Computed values

We ran r²SCAN on a neutral H interstitial defect (H_i) in Li2N2Ti (space group P-3m1) (45-atom supercell) and found that its calculated energy gap between occupied and unoccupied states is 0.000 eV. We ran evGW@r2SCAN on S at the O position (S_O) (6-fold site) in O8Sr6Zr (space group Fm-3m) (S doping level: 12.5%) and found that its calculated largest gap near EF is 5.550 eV and its calculated energy gap between occupied and unoccupied states is 5.550 eV. We ran HSE06 on a (010)-oriented AlSi2Zr2 surface (space group C2/c) (film thickness 10.4 Å) (remark: doubtful: it includes the strain energy of another functional's geometry) and found that its surface energy σ is 1.7 J/m^2. We ran HISS on the (010) surface of Sc6ZnSe5 (space group C2/m) (11.4 Å film) and found that its calculated E_gap is 0.0 eV. We ran r²SCAN on a neutral vacant Sb site (Va_Sb) in Ga4P3Sb (space group I-42m) (32-atom supercell) and found that its calculated largest gap near EF is 0.227 eV and its calculated energy gap between occupied and unoccupied states is 0.000 eV. We ran PBEsol on a (110)-oriented Co5FeGa4 surface (space group P4/mmm) (film thickness 8.0 Å) and found that its total magnetic moment per atom is 0.5 Bohr magnetons per atom. We ran HSE06 on a neutral vacant Hg site (Va_Hg) (next to 2 S and 2 Te) in Hg2MgSTe2 (space group Cm) (vs. pure elements, 36 atoms/cell) and found that its ΔEf is 1.6 eV. We ran PET-OMat-S (machine-learned potential) on Ge6Nb2V (space group C222) and found that its heat of formation is -0.3 eV/atom. When Cd2CuGaS3Te (space group Cm) is calculated with HSE06, the directionally averaged hole effective mass (harmonic mean) is 0.418 m_0 and the energy of mixing ΔE_mix (reference states: CuCd2GaTe4 and CuCd2GaS4, both in space group I-42m) is 29.55 meV per atom. When a (110)-oriented Cr4NiV5 surface (space group P4/mmm) (film thickness 6.1 Å) is calculated with r²SCAN, the WF is 4.9 eV. When Te at the S position (Te_S) (site 7 of 7) in Mg3Pb5S7Se (space group Cm) (1 of 21 replaced) is calculated with optPBE-vdW, the calculated energy gap between occupied and unoccupied states is 0.141 eV. We ran r2SCAN+SOC on Ni at the Ge position (Ni_Ge) in A15 GeMo3 (Ni doping level: 25%) and found that its density of states within about 0.4 eV of the Fermi energy is 0.560 states/eV per atom. We ran PBEsol on GaAl4As2Sb3 (space group R3m) and found that its calculated largest gap near EF is 0.216 eV and its calculated energy gap between occupied and unoccupied states is 0.216 eV. When CuGeMn2 (space group P4/mmm) is calculated with r²SCAN, the lattice constant a is 3.780 Å and the unit-cell edge length c is 3.691 Å. When Al2N8Sn3Zn3 (space group Pm) is calculated with r²SCAN, the lattice constant a is 5.767 Å, the lattice parameter b is 3.336 Å and the unit-cell edge length c is 10.76 Å. When HfTa2C2 (space group Immm) is calculated with LDA, the calculated E_gap is 0.0 eV. We ran HSE06 on Br2Li4O (space group I4/mmm) and found that its calculated largest gap near EF is 6.044 eV and its calculated energy gap between occupied and unoccupied states is 6.044 eV. We ran PBEsol on Pt at the Co position (Pt_Co) (site 2 of 2) in Co2Cu2NiRu3 (space group C222) (1 of 8 replaced) and found that its density of states within about 0.4 eV of the Fermi energy is 1.318 states/eV per atom, its electron spin polarization in an energy window around EF is -14.51 %, its total spin moment per cell is 9.364 μ_B and its highest spin moment of any atom is 1.059 μ_B. We ran PBEsol on Hf6GaSb2 (space group P-62m) and found that its density of states within about 0.4 eV of the Fermi energy is 0.391 states/eV per atom, its VRH shear modulus G is 65.21 GPa, its Young's modulus (Voigt–Reuss–Hill average) is 167.7 GPa, its C11 is 224.7 GPa, its C12 is 94.54 GPa and its C13 is 93.64 GPa. We ran HSE06 on C3Hf2V2 (space group C2/m) (remark: doubtful: it includes the strain energy of another functional's geometry) and found that its heat of formation is -0.9 eV/atom. When a neutral vacant Se site (Va_Se) (next to 3 Cd and 1 Pb) in Cd3PbSSe3 (space group Pmm2) (32-atom supercell) is calculated with DD-r2SCANH, the calculated largest gap near EF is 2.042 eV and the calculated energy gap between occupied and unoccupied states is 2.042 eV. When americium(III) chloride (AmCl3) (space group P63/m) is calculated with OFR2, the total magnetic moment per atom is 1.5 Bohr magnetons per atom. When AlAsB5P5 (space group Pm) is calculated with r²SCAN, the lattice constant a is 5.837 Å, the lattice parameter b is 3.322 Å and the unit-cell edge length c is 8.262 Å. When As4B2In3P (space group Imm2) is calculated with HSE06 (remark: doubtful), the calculated minimum direct band gap is 0.330 eV.